First-principles data

We ran HSE06 on r2SCAN geometries on an O atom (bonded to 2 Ga and 1 Zn; 2.77 Å from the defect) at an O vacancy holding one H (charge -1; as H on metal; the missing O was bonded to 1 Ga and 2 Zn; nearest metals Zn at 1.9 Å, Ga at 2.0 Å, Zn at 2.1 Å, Ga at 2.6 Å and Zn at 2.9 Å) in amorphous InGaZnO4 (remark: such values missed their lab check; a learned potential made the glass; metals trap two of the electrons, and in HSE06 such forms are almost never as stable as charge +1; includes a lasting rearrangement of the glass) and found that its C_Q (e²qQ/h) of ¹⁷O is 5.36 MHz. We ran HSE06//r2SCAN+rVV10 on the reaction OH(surface) + 1/2 F2(g) → F(surface) + 1/2 O2(g) + 1/2 H2(g) on Si(100)-(2×1), with one OH and one H on each dimer, and every OH on the same side of the row, after replacing 2.5 OH per nm² by F (1.18 nm² cell) (remark: r2SCAN+rVV10 missed its lab check on metals) and found that its average reaction energy from zero to this coverage is -0.65 eV. When polar orthorhombic (Pca21) ZrO2 with Y on 6.25% of the cation sites and compensating vacancies on 1.56% of the O sites (stress-free, one quasi-random Zr30Y2O63 cell, uniform polarization reversal with oxygen crossing the cation planes, through Pbcm) is calculated with r2SCAN+rVV10, the V_TS per cation is 33.46 Å³ and the theoretical E_gap (at the transition state) is 3.62 eV. We ran rev-vdW-DF2 on N2H4* → 2 NH2* on F-precovered Mo(110) (7.1 F/nm²) (1.12 nm² cell) (remark: not checked against measurements; the layer rearranges into a higher form than its reference, and a lower one may exist) and found that its reaction energy E_rxn, non-interacting separate adsorbates is -2.07 eV. When the Sn(Hf)-C(O) complex in monoclinic HfO2 (charge +2, at a 3-fold site of O, C1 symmetry, local vibrational mode: the highest of 3) is calculated with r²SCAN (remark: its lab check passed, but had no case like this), the ν_harm is 1118 cm^-1, the vibrational frequency in the harmonic approximation with the defect's C labelled as ¹³C rather than ¹²C is 1085 cm^-1 and the ¹⁸O-labelled mode wavenumber in the harmonic approximation (label replacing one ¹⁶O at 1.39 Å from the C of the defect) is 1110 cm^-1. When the reaction O-H* + Mo(NtBu)2(NMe2)2 → O-Mo(NtBu)2(NMe2)* + HNMe2 (Mo(NtBu)2(NMe2)2 = bis(tert-butylimido)bis(dimethylamido)molybdenum) at a full inhibitor layer of bis(dimethylamino)dimethylsilane (bound by SiMe2(NMe2)2 + H* → SiC4H12N* + C2H7N; 2.1 per nm²) on a-SiO2 (4.1 OH/nm²) (1.45 nm² cell, gas at 10 Pa) is calculated with transition-state theory on optB88-vdW//r2SCAN+rVV10 (remark: not checked against measurements; from a constrained structure, not a true saddle; one patch of a glass that a learned potential made; the slab has a lower form; with estimated vibrations), the Arrhenius activation energy E_a with the adsorbed state as initial state, T = 250 °C is 0.94 eV, the common logarithm of the forward reaction rate coefficient (per second, from the adsorbed state) at 250 °C is -1.2, the log10 of the reverse rate constant in s⁻¹ at 250 °C is 8.2 and the log10 of the reaction probability per surface collision at 250 °C is -11.0. When the reaction cyclo[CH2CH2CH2CH2CH2]* → cyclo[CH2CH2CH2CH2CH]* + H* on Al/Ni-terminated NiAl(110) is calculated with RPBE//rev-vdW-DF2 (remark: the reactant is unbound in this method, so this means little), the forward activation barrier from the adsorbed reactant is 1.64 eV. When Cu diffusion along the (11-24)[1-100] symmetric tilt grain boundary in hcp Ru is calculated with r²SCAN (remark: this method missed its lab check), the total activation energy for diffusion along [1-100] is 2.71 eV, the total activation energy for diffusion along [22-4-3] is 2.42 eV, the change in diffusion activation energy from bulk to boundary (direction of lowest activation energy) is -2.33 eV and the minimum Q_gb plus segregation energy, relative to lattice diffusion is -2.92 eV. When HF on the Co(0001) surface covered by one monolayer of H occupying fcc threefold hollows (coverage 1.19 per nm², intact) is calculated with r2SCAN+rVV10, the q_ads (Bader, net) is -0.04 e, the Δφ upon adsorption is 0.79 eV and the adsorbate magnetic moment, Hirshfeld spin analysis, magnitude is 0.00 μ_B. When the reaction HCl* + O* → OH* + Cl* on Ni/Si-terminated NiSi(010) (axes b < a < c) is calculated with harmonic transition-state theory on r2SCAN+rVV10//rev-vdW-DF2 (remark: the same calculation in rev-vdW-DF2 missed its lab check on barriers), the common logarithm of the rate constant of the forward reaction in s⁻¹ per site, at 200 °C and unit coverages is 11.6, the common logarithm of the rate constant of the forward reaction in s⁻¹ per site, at 300 °C and unit coverages is 11.5, the common logarithm of the rate constant of the forward reaction in s⁻¹ per site, at 400 °C and unit coverages is 11.5 and the log10 of the reverse rate constant in s⁻¹ at 300 °C, per site at unit coverages is 1.9. When an In atom (neighbours O at 2.04, 2.06, 2.07 and 2.08 Å; nearest metal In at 3.31 Å; 2.78 Å from the defect) at an O vacancy (charge +1; the missing O was bonded to 2 In, 1 Ga and 1 Zn; nearest metals In at 1.9 Å, Zn at 2.2 Å, Ga at 2.3 Å, In at 2.8 Å and Zn at 3.7 Å) in amorphous In-Ga-Zn-O (In:Ga:Zn = 2:1:3) is calculated with r²SCAN (remark: a learned potential made the glass; this form is never the stable one in HSE06), the spin-up minus spin-down s-electron count in the atomic PAW sphere is 0.002 electrons, the p contribution to the atom's net spin in its projector augmented-wave (PAW) sphere is 0.000 electrons and the local d spin magnetization in the PAW sphere is 0.002 electrons. We ran RPBE on the Ru-decorated Σ3(112)/[1-10] STGB in fcc-Cu (1.6 solute atoms per nm²) (remark: the same calculation in r2SCAN missed its lab check) and found that its lowest segregation energy E_seg,min with respect to the most stable solute site in bulk Cu (negative if bound) is -0.03 eV. When Si-O bond breaking by H3PO4 in the water-solvated Si(CH3)3-OH cluster model of a low-permittivity organosilicate (3 further explicit waters, etchant at 1 mol/L, direct path with no adduct) is calculated with r2SCAN-D4/SMD//B3LYP-D4 (remark: this method missed its lab check), the ΔG_RC relative to isolated reactants (T = 25 °C) is 16.2 kJ mol⁻¹ and the Gibbs free energy of the product complex relative to the separated reactants at 25 °C is -2.8 kJ mol⁻¹. When the gas-phase ion-pair formation e⁻ + Al(OEt)3 → Al(OEt)2⁻ + OEt⁺ (rearranged) + e⁻ is calculated with B2GP-PLYP-D3(BJ)//ωB97X-D3(BJ) (remark: not checked against measurements), the reaction threshold energy from thermochemistry at 0 K is 9.78 eV. When solid SiI4 (molecular crystal, space group Pa-3, 8 formula units per primitive cell) is calculated with PBE0-D4//rev-vdW-DF2 (remark: the same calculation in rev-vdW-DF2 missed its lab check on differences between like compounds), the static energy of sublimation ΔE_sub, phonons and molecular vibrations excluded is 97.5 kJ mol⁻¹, the subl. enthalpy (298 K) is 92.7 kJ mol⁻¹ and the van der Waals (D4) contribution to the static-lattice sublimation energy is 105.2 kJ mol⁻¹.